the surface reaction HCOOH_ads → HCOO_ads + H_ads on Mo(110) with 5.3 × 10¹⁴ cm⁻² of preadsorbed Cl (1.12 nm² cell) was studied in optB88-vdW//rev-vdW-DF2 (remark: not checked against measurements; the layer rearranges into a higher form than its reference, and a lower one may exist), where its reaction energy (each species adsorbed separately) equals -1.29 eV.
Within r2SCAN+rVV10//rev-vdW-DF2, the ScSi(010) surface reaction cyclo[CH(SiCl2)CHCHCHCH](ad) → cyclo[CH(SiCl)CHCHCHCH](ad) + Cl(ad) (Sc/Si-terminated, axis convention c < a < b) (remark: not checked against measurements; the program warned about an electronic state) is found to have a reaction energy (each species adsorbed separately) of 0.19 eV.